Calculated properties

When the interface of AlAs0.3125Sb0.6875 with In0.1875Al0.4375Ga0.375Sb on a (001) In0.875Ga0.125As substrate is calculated with HSE06 + SOC, the conduction band step from the first layer to the second layer is 0.0708 eV, the valence band step from the second layer to the first layer is -0.522 eV, the computed Eg(first layer) is 1.47 eV and the computed Eg(second layer) is 1.01 eV.
We ran r2SCAN+rVV10 with HSE06 band edges on the 2D heterostructure ZrSSe/PtTe2 (remark: unreliable, as it has next to no gap; this method failed a lab check: barrier for holes) and found that its valence band step from the top layer to the bottom layer is 1.40 eV.
When cubic LaRh2(100)/rhombohedral RbLaO2(10-14) is calculated with r2SCAN+rVV10, the minimum distance across the interface d_min is 2.08 Å and the dipole potential step across the interface is 2.78 eV.
When cubic NaI(110)/rhombohedral KBiS2(10-14) is calculated with r2SCAN+rVV10, the ideal work of separation (W_sep) is 0.265 J m⁻², the minimum distance across the interface d_min is 2.94 Å and the dipole potential step across the interface is 0.602 eV.
When a cubic Ag(111)/rhombohedral Al2O3(01-12) Schottky contact is calculated with r2SCAN+rVV10 with HSE06 band edges (remark: this method failed a lab check: a barrier's change between two metals on one substrate), the Schottky barrier Φn is 3.91 eV and the Schottky barrier Φp is 4.28 eV. As measured, Ag on Al2O3 has a Schottky barrier for electrons of 2.71 eV (film, 77 K, 2.5 nm thermally grown AlOx tunnel barrier, Fowler-Nordheim tunnelling onset).
When the interface of In0.1875Ga0.8125As with AlP0.625Sb0.375 on a (001) AlP0.625Sb0.375 substrate is calculated with HSE06 + SOC, the conduction band step from the first layer to the second layer is 0.232 eV, the valence band step from the second layer to the first layer is 0.182 eV, the computed Eg(first layer) is 0.985 eV and the computed Eg(second layer) is 1.40 eV.
We ran r2SCAN+rVV10 on cubic Au(100)/tetragonal RbN3(112) and found that its minimum distance across the interface d_min is 2.35 Å and its dipole potential step across the interface is 1.64 eV.
We ran r2SCAN+rVV10 on tetragonal InGaP2(112) [zincblende (110)]/tetragonal CuGaS2(101), fit 2 and found that its ideal work of separation (W_sep) is 0.955 J m⁻², its minimum distance across the interface d_min is 2.18 Å and its dipole potential step across the interface is -0.0906 eV.
We ran r2SCAN+rVV10 on rhombohedral InF3(01-12)/tetragonal InGaSb2(100) [zincblende (110)] and found that its ideal work of separation (W_sep) is 0.833 J m⁻², its minimum distance across the interface d_min is 1.90 Å and its dipole potential step across the interface is 0.293 eV.
When hexagonal GaN(11-20)/cubic CaO(100) is calculated with r2SCAN+rVV10 with HSE06 band edges, the valence band step from the substrate to the film is 0.667 eV and the conduction band step from the substrate to the film is -1.44 eV. Measurements on the interface of GaN with CaO find a valence band offset of 1 eV (GaN's edge is the higher, film, XPS) and a conduction band offset of 2.5 eV (CaO's edge is the higher, film, XPS).
We ran r2SCAN+rVV10 on tetragonal CoPt(001)/cubic AlAs(100) and found that its minimum distance across the interface d_min is 2.44 Å and its dipole potential step across the interface is -0.526 eV.
We ran r2SCAN+rVV10 with HSE06 band edges on 1L WSe2/TaSe2 (remark: this method failed a lab check: a barrier's change between two contacts, against spectra) and found that its Schottky barrier Φn is 1.81 eV and its Schottky barrier Φp is -0.0644 eV.
When rhombohedral RbHoO2(0001)/tetragonal MgGeP2(100), fit 2 is calculated with r2SCAN+rVV10 with HSE06 band edges (remark: 4f levels left out), the valence band step from the substrate to the film is 0.159 eV and the conduction band step from the substrate to the film is 3.14 eV.
We ran r2SCAN+rVV10 with HSE06 band edges on cubic MgO(100)/orthorhombic BiInO3(110) and found that its valence band step from the substrate to the film is 0.126 eV and its conduction band step from the substrate to the film is 2.98 eV.
We ran r2SCAN on Ta2SrSb2O9 in Fmm2 and found that its calculated density is 7.12 g/cm3, its signed distance to the hull of all other phases (positive above) is 33 meV atom⁻¹ and its cohesive energy Ec is 6.01 eV atom⁻¹.
We ran r2SCAN+rVV10 on monoclinic MoO2(10-1)/cubic Li2S(110) and found that its minimum distance across the interface d_min is 1.83 Å and its dipole potential step across the interface is 0.346 eV.